Computed values

- Ta₃B₂As in P6₃/mmc, neutral antisite boron on the arsenic sublattice (B_As), supercell of 36 atoms: PBEsol mean density of states in a window of roughly ±0.4 eV centred on EF 0.292 states/eV per atom
- Ca2Pd3AgAs4 in P-4m2, neutral Ag interstitial, 40-atom cell: LDA mean density of states in a window of roughly ±0.4 eV centred on EF 0.353 states/eV per atom
- Nb2VAu2 in I4/mmm, (001) surface, 22.8 Å film: HSE06 (remark: doubtful: it includes the strain energy of another functional's geometry) surface energy γ 1.54 J/m²
- half-Heusler MgCuSb, (110) surface, 10.9 Å thick layer: PET-OMat-S (machine-learned potential) surface energy γ 0.74 J/m²
- BeHg₃S₄ in I4̄2m, (100) surface, 14.0 Å thick layer: PBEsol surface energy γ 0.57 J/m²
- Y₃AlN₄ in Pm3̄m: LC-ωPBE (remark: doubtful: it includes the strain energy of another functional's geometry) enthalpy of mixing ΔH_mix from the Fm3̄m end members YN and AlN 342.5 meV per atom
- Sr2ScGaO5 in Cm, Zn substituting for Ga, 1 in 4: r2SCAN lattice constant a 8.237 Å, lattice constant b 15.21 Å, unit-cell edge length c 5.704 Å, doped-site bond distance d_avg, averaged over the 4 nearest neighbours 1.953 Å, volume change per atom 0.319 %
- ErAgTe₂ in P4̄2₁m: PET-OMat-S (machine-learned potential) volume 29.3 A^3/atom
- NbWV₂S₅Te₃ in Pm: LDA magnetic moment 0.00 μB/atom
- Ga3AlSeTe5 in Cm: MN12-SX computed largest gap near EF 1.265 eV, computed energy gap between occupied and unoccupied states 1.265 eV
- ordered AlP₀.₅As₀.₅ in Pmn2₁: HSE06 computed VBM–CBM gap 2.35 eV
- Cs₆BiSbTe₆ in R3m: PBEsol computed VBM–CBM gap 0.90 eV
- CaIrIn₂ in Cmcm: HSE06 computed VBM–CBM gap 0.00 eV
- Pd₅Al₃ in Pbam, nickel replacing aluminum (Ni_Al) (8-fold site), 1/12 substitution: PBEsol mean density of states in a window of roughly ±0.4 eV centred on EF 0.282 states/eV per atom
- ZrNb₂N₃ in R32, neutral antisite zirconium on the niobium sublattice (Zr_Nb) (site 2 of 2), supercell of 48 atoms: PBEsol mean density of states in a window of roughly ±0.4 eV centred on EF 0.334 states/eV per atom
- Ba2Mg2Ga in C2/c, neutral Ga interstitial, 40-atom cell: rMS-RPBEl mean density of states in a window of roughly ±0.4 eV centred on EF 0.653 states/eV per atom